Q: What does r²SCAN+rVV10 give for Ni5Si (Cmmm)?
A: The incompressibility is 235 GPa.

Task: estimate the DFT (r2SCAN) result for YZrFe$_4$ (100) (F-43m, #216).
Answer: WF 3.5 eV

Task: estimate the DFT (r2SCAN) result for Fe$_7$Ni$_2$ (P-3m1, #164).
Answer: max. atomic moment 3.02 μB, volume magnetization μ$_{0M}$ 2.38 T, absolute value of the spin polarization at E$_F$ 52 % and energy of the lowest non-ferromagnetic order relative to the ferromagnetic state 119 meV per magnetic atom

Q: What does hybrid DFT (HSE06) give for K$_2$SrCd$_2$O$_4$ (C2/m, #12)?
A: The calculated smallest direct band-gap energy E$_g$,dir is 2.73 eV.

Q: What does r²SCAN+rVV10 give for CuInSnSe$_4$ (I-4, #82)?
A: The incompressibility is 37 GPa.

Q: What does r²SCAN+U+rVV10 give for CuMnO2 (C2/m)?
A: The D$_{calc}$ is 5.46 g cm⁻³ and the energy above the lowest-energy combination of other phases is -27 meV per atom.
Experimentally, it has a density of 5380 kg/m³ (crednerite).

Q: What does r²SCANh give for In$_2$V$_2$O$_7$ (C2/m, #12)?
A: The E$_g$ (r2SCANh) is 1.46 eV and the difference between the direct and fundamental band gaps (r2SCANh) is 0.19 eV.

Q: What does r²SCAN, calibrated give for EuIr$_2$Al$_2$ (P4/nmm, #129) (element: Eu)?
A: The isomer shift of ¹⁵¹Eu is -6.00 mm/s.

Task: estimate the DFT (r2SCAN) result for the (111) surface of Li6O(AsO4)Br (F-43m) (remark: may be polar).
Answer: surface formation energy 0.9 J/m^2

Q: What does DFT (r2SCAN) give for Ti$_4$VN$_4$ (I4/m, #87)?
A: The calculated band gap is 0.0 eV.

Task: estimate the r²SCAN+D4 result for ZrVCl6 (P-31m).
Answer: D$_{calc}$ 2.79 g cm⁻³ and energy above the lowest-energy combination of other phases 36 meV per atom

Q: What does DFT (r2SCAN) give for MgIn$_2$Cl$_4$ (Pbam, #55)?
A: The volume is 27 Å³/atom.